DFT results

When orthorhombic LaRhSn2 in Cmcm is calculated with DFT-r2SCAN, the D_calc is 7.99 g/cm³.

We ran DFT-r2SCAN on tetragonal La2MnAu3Ge4 in P-4m2 and found that its D_calc is 9.67 g/cm³.